Task: estimate the HSE06 result for ordered Ge0.5Si0.5O2 (Cmmm).
Answer: computed bandgap energy 4.88 eV

Q: What does PBE0@PBE give for Cd3SeTe2 (I-4m2) (+1.6% (001) biaxial strain, out-of-plane dimension fixed) (remark: doubtful: the k-mesh, or the interpolation on it, may be too coarse)?
A: The computed bandgap energy is 1.87 eV.

Q: What does PBE give for KLaZr2O6 (Pmm2)?
A: The computed bandgap energy is 3.32 eV.

Task: estimate the PBE+D3(BJ) result for zinc-blende ZnS (F-43m) (+0.75% uniaxial strain along [111]).
Answer: computed bandgap energy 2.14 eV
Experiment gives ZnS (sphalerite, F-43m) a band gap of 3.8 eV (p-type).